{"formula": "amorphous In-Ga-Zn oxide (In:Ga:Zn = 2:2:1)", "case": "In atom (with a share of the trapped electrons; neighbours O at 2.15, 2.15, 2.28, 2.40 and 2.59 Å; nearest metal In at 2.90 Å; 2.73 Å from the defect) at interstitial H (charge -1; as a hydroxyl; nearest metals In at 2.6 Å, In at 2.6 Å, In at 2.7 Å, Ga at 2.8 Å and In at 2.8 Å)", "xc": "HSE06 on r2SCAN geometries", "remark": "such values missed their lab check, which had only other elements; a learned potential made the glass; it may ionize in a larger cell; metals trap two of the electrons, and in HSE06 such forms are almost never as stable as charge +1", "quadrupole coupling C_Q of ¹¹⁵In [MHz]": 325, "field-gradient asymmetry η": 0.14}
{"formula": "amorphous oxide with a metal composition of In:Ga:Zn = 3:2:1", "case": "In atom (bonded to 6 O at 2.04 to 2.49 Å), undefected host, quenched structure no. 1", "xc": "HSE06 on r2SCAN geometries", "remark": "such values missed their lab check, which had only other elements; a learned potential made the glass", "quadrupole coupling C_Q of ¹¹⁵In [MHz]": -374}
{"formula": "amorphous oxide with a metal composition of In:Ga:Zn = 2:1:1", "case": "In atom (bonded to 5 O; 3.77 Å from the defect) at interstitial H (charge -1; as H on metal; nearest metals In at 1.8 Å, Ga at 2.6 Å, Zn at 2.7 Å, Zn at 2.7 Å and In at 2.7 Å)", "xc": "LAK on r2SCAN geometries", "remark": "such values missed their lab check, which had only other elements; a learned potential made the glass; usually not the lowest form at this charge; includes a lasting rearrangement of the glass", "quadrupole coupling C_Q of ¹¹⁵In [MHz]": 269}
{"formula": "InGaZnO4 in a low-density amorphous state at 4.75 g/cm³", "case": "In atom (neighbours O at 2.12, 2.15, 2.19 and 2.21 Å; H at 1.80 Å; nearest metal Ga at 3.31 Å; 1.8 Å from the defect) at an O vacancy holding one H (charge +1; as H on metal; the missing O was bonded to 1 In and 2 Ga; nearest metals In at 2.0 Å, Ga at 2.7 Å, Ga at 2.9 Å, Zn at 3.2 Å and Zn at 3.3 Å)", "xc": "LAK on r2SCAN geometries", "remark": "such values missed their lab check, which had only other elements; a learned potential made the glass; includes a lasting rearrangement of the glass", "quadrupole coupling C_Q of ¹¹⁵In [MHz]": 283, "field-gradient asymmetry η": 0.84}
{"formula": "amorphous In2O3", "case": "In atom (bonded to 6 O at 2.09 to 2.41 Å), defect-free, quenched sample 4", "xc": "LAK on r2SCAN geometries", "remark": "such values missed their lab check, which had only other elements; a learned potential made the glass", "quadrupole coupling C_Q of ¹¹⁵In [MHz]": -317}
{"formula": "amorphous oxide with a metal composition of In:Ga:Zn = 10:1:1", "case": "In atom (bonded to 6 O at 2.14 to 2.25 Å), undefected host, quenched structure no. 4", "xc": "HSE06 on r2SCAN geometries", "remark": "such values missed their lab check, which had only other elements; a learned potential made the glass", "quadrupole coupling C_Q of ¹¹⁵In [MHz]": 152}
{"formula": "amorphous oxide with a metal composition of In:Ga:Zn = 4:1:1", "case": "In atom (bonded to 6 O; 2.35 Å from the defect) at an O vacancy holding one H (charge -1; as H on metal; the missing O was bonded to 2 In and 2 Ga; nearest metals Ga at 1.8 Å, Ga at 2.2 Å, In at 2.3 Å, In at 2.3 Å and Ga at 3.4 Å)", "xc": "HSE06 on r2SCAN geometries", "remark": "such values missed their lab check, which had only other elements; a learned potential made the glass; the structure isn't a minimum in HSE06; it may ionize in a larger cell; metals trap two of the electrons, and in HSE06 such forms are almost never as stable as charge +1", "quadrupole coupling C_Q of ¹¹⁵In [MHz]": -73}
{"formula": "a-In-Ga-O (cation ratio In:Ga = 2:1)", "case": "In atom (bonded to 6 O; 3.32 Å from the defect) at an O vacancy holding one H (charge +1; as H on metal; the missing O was bonded to 1 In and 2 Ga; nearest metals Ga at 2.1 Å, Ga at 2.5 Å, In at 3.1 Å, Ga at 3.2 Å and Ga at 3.6 Å)", "xc": "LAK on r2SCAN geometries", "remark": "such values missed their lab check, which had only other elements; a learned potential made the glass", "quadrupole coupling C_Q of ¹¹⁵In [MHz]": -225}
{"formula": "amorphous oxide with a metal composition of In:Ga:Zn = 1:2:1", "case": "In atom (bonded to 6 O at 2.11 to 2.30 Å), undefected host, quenched structure no. 1", "xc": "r2SCAN with semicore states", "remark": "such values missed their lab check, which had only other elements; a learned potential made the glass", "quadrupole coupling C_Q of ¹¹⁵In [MHz]": -99}
{"formula": "amorphous oxide with a metal composition of In:Ga:Zn = 3:1:2", "case": "In atom (with a share of the trapped electrons; neighbours O at 2.16, 2.17 and 2.18 Å; nearest metal Zn at 3.11 Å; 2.23 Å from the defect) at an O vacancy holding one H (charge -1; as H on metal; the missing O was bonded to 2 In and 1 Ga; nearest metals Ga at 1.8 Å, In at 2.2 Å, In at 2.4 Å, Ga at 3.4 Å and Zn at 3.5 Å)", "xc": "HSE06 on r2SCAN geometries", "remark": "such values missed their lab check, which had only other elements; a learned potential made the glass; it may ionize in a larger cell; metals trap two of the electrons, and in HSE06 such forms are almost never as stable as charge +1", "quadrupole coupling C_Q of ¹¹⁵In [MHz]": -227, "field-gradient asymmetry η": 0.46}
{"formula": "amorphous oxide with a metal composition of In:Ga:Zn = 4:2:3", "case": "In atom (bonded to 6 O at 2.10 to 2.29 Å), undefected host, quenched structure no. 5", "xc": "HSE06 on r2SCAN geometries", "remark": "such values missed their lab check, which had only other elements; a learned potential made the glass", "quadrupole coupling C_Q of ¹¹⁵In [MHz]": -166}
{"formula": "amorphous oxide with a metal composition of In:Ga:Zn = 1:3:6", "case": "In atom (bonded to 6 O; to 5 O without the defect; 3.90 Å from the defect) at an O vacancy holding one H (charge +1; as H on metal; the missing O was bonded to 1 Ga and 3 Zn; nearest metals Zn at 1.7 Å, Zn at 1.9 Å, Zn at 2.2 Å, Ga at 2.9 Å and Zn at 2.9 Å)", "xc": "LAK on r2SCAN geometries", "remark": "such values missed their lab check, which had only other elements; a learned potential made the glass", "quadrupole coupling C_Q of ¹¹⁵In [MHz]": 205}
{"formula": "a-In-Ga-O (cation ratio In:Ga = 1:1)", "case": "In atom (bonded to 7 O; 3.22 Å from the defect) at interstitial H (charge -1; as H on metal; nearest metals In at 1.9 Å, In at 2.3 Å, In at 2.7 Å, In at 3.2 Å and Ga at 3.4 Å)", "xc": "r²SCAN", "remark": "such values missed their lab check, which had only other elements; a learned potential made the glass; usually not the lowest form at this charge", "quadrupole coupling C_Q of ¹¹⁵In [MHz]": -190, "field-gradient asymmetry η": 0.55}
{"formula": "amorphous oxide with a metal composition of In:Ga:Zn = 2:1:2", "case": "In atom (bonded to 6 O; 3.91 Å from the defect) at an O vacancy holding one H (charge +1; as H on metal; the missing O was bonded to 3 In and 1 Ga; nearest metals Ga at 1.8 Å, In at 2.4 Å, In at 2.5 Å, In at 2.5 Å and Ga at 3.6 Å)", "xc": "r²SCAN", "remark": "such values missed their lab check, which had only other elements; a learned potential made the glass", "quadrupole coupling C_Q of ¹¹⁵In [MHz]": -131, "field-gradient asymmetry η": 0.37}
{"formula": "a-In-Zn-O (cation ratio In:Zn = 1:1)", "case": "In atom (bonded to 6 O; to 5 O without the defect; 3.53 Å from the defect) at an O vacancy holding two H (charge 0; as two H on metals; the missing O was bonded to 4 In; nearest metals In at 2.1 Å, In at 2.1 Å, In at 2.3 Å, In at 2.5 Å and In at 3.5 Å)", "xc": "LAK on r2SCAN geometries", "remark": "such values missed their lab check, which had only other elements; a learned potential made the glass; includes a lasting rearrangement of the glass; the sign means little, as η is near 1", "quadrupole coupling C_Q of ¹¹⁵In [MHz]": -181}
{"formula": "amorphous In-Ga-Zn oxide (In:Ga:Zn = 3:1:1)", "case": "In atom (bonded to 6 O; 3.94 Å from the defect) at an O vacancy holding one H (charge -1; as H on metal; the missing O was bonded to 2 In and 2 Zn; nearest metals Ga at 1.6 Å, In at 1.6 Å, Zn at 2.1 Å, Ga at 3.2 Å and Zn at 3.4 Å)", "xc": "r²SCAN", "remark": "such values missed their lab check, which had only other elements; a learned potential made the glass; it may ionize in a larger cell; metals trap two of the electrons, and in HSE06 such forms are almost never as stable as charge +1", "quadrupole coupling C_Q of ¹¹⁵In [MHz]": -125, "field-gradient asymmetry η": 0.77}
{"formula": "a-In-Zn-O (cation ratio In:Zn = 1:3)", "case": "In atom (bonded to 5 O at 2.07 to 2.16 Å), undefected host, quenched structure no. 2", "xc": "HSE06 on r2SCAN geometries", "remark": "such values missed their lab check, which had only other elements; a learned potential made the glass", "quadrupole coupling C_Q of ¹¹⁵In [MHz]": 106}
{"formula": "amorphous oxide with a metal composition of In:Ga:Zn = 5:1:3", "case": "In atom (bonded to 5 O at 2.09 to 2.21 Å), undefected host, quenched structure no. 1", "xc": "r²SCAN", "remark": "such values missed their lab check, which had only other elements; a learned potential made the glass", "quadrupole coupling C_Q of ¹¹⁵In [MHz]": 252, "field-gradient asymmetry η": 0.75}